Task: estimate the DFT-r2SCAN result for Ca2Ni4Ge3Sb (P-4m2).
Answer: unsigned quadrupole coupling constant (QCC) of Sb 263 MHz and highest nuclear quadrupole resonance frequency of antimony 79.0 MHz

Q: What does r2SCAN+rVV10 give for C5H9Cl5MoNO2 (P21)?
A: The unsigned quadrupole coupling constant (QCC) of Mo is 9.17 MHz and the highest nuclear quadrupole resonance frequency of molybdenum is 2.74 MHz.

Q: What does DFT-r2SCAN give for SrLaAu<sub>2</sub> (Amm2)?
A: The unsigned quadrupole coupling constant (QCC) of La is 14.0 MHz and the highest nuclear quadrupole resonance frequency of lanthanum is 2.71 MHz.

Q: What does DFT-r2SCAN give for ordered Ba<sub>0.5</sub>Ca<sub>0.5</sub>ZrO<sub>3</sub> (Imm2)?
A: The unsigned quadrupole coupling constant (QCC) of Ca is 1.10 MHz, the highest nuclear quadrupole resonance frequency of calcium is 0.234 MHz, the V<sub>zz</sub>(Zr) is -1.05 ×10²¹ V/m², the quadrupole asymmetry parameter for zirconium is 0.39, the unsigned quadrupole coupling constant (QCC) of Zr is 4.48 MHz and the highest nuclear quadrupole resonance frequency of zirconium is 1.31 MHz.

Q: What does DFT-r2SCAN give for Cu<sub>3</sub>MnS<sub>4</sub> (I-42m)?
A: The unsigned quadrupole coupling constant (QCC) of S is 0.641 MHz and the highest nuclear quadrupole resonance frequency of sulfur is 0.340 MHz.

Task: estimate the r2SCAN+U+rVV10 result for RbHg2TiBr8 (P-1).
Answer: unsigned quadrupole coupling constant (QCC) of Ti 28.6 MHz and highest nuclear quadrupole resonance frequency of titanium 5.99 MHz

Q: What does DFT-r2SCAN give for VCrFe<sub>14</sub> (Cmmm)?
A: The unsigned quadrupole coupling constant (QCC) of Cr is 4.81 MHz and the highest nuclear quadrupole resonance frequency of chromium is 2.68 MHz.

Task: estimate the r2SCAN+rVV10 result for RbNbOI<sub>4</sub> (C2).
Answer: unsigned quadrupole coupling constant (QCC) of Nb 90.0 MHz, highest nuclear quadrupole resonance frequency of niobium 14.9 MHz, V<sub>zz</sub>(O) -1.99 ×10²¹ V/m², quadrupole asymmetry parameter for oxygen 0.22, unsigned quadrupole coupling constant (QCC) of O 1.23 MHz and highest nuclear quadrupole resonance frequency of oxygen 0.366 MHz

Q: What does r2SCAN+U+rVV10 give for V<sub>3</sub>SIBr<sub>6</sub> (Cm)?
A: The unsigned quadrupole coupling constant (QCC) of I is 57.1 MHz and the highest nuclear quadrupole resonance frequency of iodine is 16.2 MHz.

Q: What does r2SCAN+rVV10 give for LiPaZrSe4 (Imma)?
A: The unsigned quadrupole coupling constant (QCC) of Zr is 13.1 MHz and the highest nuclear quadrupole resonance frequency of zirconium is 3.93 MHz.

Q: What does DFT-r2SCAN give for Hf<sub>3</sub>NiRh<sub>2</sub>Al<sub>3</sub> (P-62m)?
A: The unsigned quadrupole coupling constant (QCC) of Al is 3.70 MHz and the highest nuclear quadrupole resonance frequency of aluminum is 1.05 MHz.

Task: estimate the r2SCAN+U result for SrBiMnSbO<sub>6</sub> (Pc).
Answer: unsigned quadrupole coupling constant (QCC) of Bi 147 MHz, highest nuclear quadrupole resonance frequency of bismuth 23.3 MHz, V<sub>zz</sub>(Mn) -1.07 ×10²¹ V/m², quadrupole asymmetry parameter for manganese 0.84, unsigned quadrupole coupling constant (QCC) of Mn 8.56 MHz and highest nuclear quadrupole resonance frequency of manganese 2.32 MHz

Q: What does r2SCAN+U give for strontium cobaltite (Pna2<sub>1</sub>)?
A: The unsigned quadrupole coupling constant (QCC) of Co is 151 MHz and the highest nuclear quadrupole resonance frequency of cobalt is 31.9 MHz.

Task: estimate the DFT-r2SCAN result for HfTiSbAs (P-3m1).
Answer: unsigned quadrupole coupling constant (QCC) of Ti 6.62 MHz, highest nuclear quadrupole resonance frequency of titanium 1.42 MHz, V<sub>zz</sub>(Sb) -3.79 ×10²¹ V/m², quadrupole asymmetry parameter for antimony 0.00, unsigned quadrupole coupling constant (QCC) of Sb 49.7 MHz and highest nuclear quadrupole resonance frequency of antimony 14.9 MHz

Task: estimate the DFT-r2SCAN result for BiInTaO<sub>6</sub> (P4<sub>2</sub>nm).
Answer: unsigned quadrupole coupling constant (QCC) of In 135 MHz, highest nuclear quadrupole resonance frequency of indium 22.5 MHz, V<sub>zz</sub>(Ta) -13.4 ×10²¹ V/m², quadrupole asymmetry parameter for tantalum 1, unsigned quadrupole coupling constant (QCC) of Ta 1028 MHz and highest nuclear quadrupole resonance frequency of tantalum 197 MHz

Task: estimate the DFT-r2SCAN result for orthorhombic CaNiUS3 (Cmcm).
Answer: unsigned quadrupole coupling constant (QCC) of Ni 6.77 MHz and highest nuclear quadrupole resonance frequency of nickel 3.38 MHz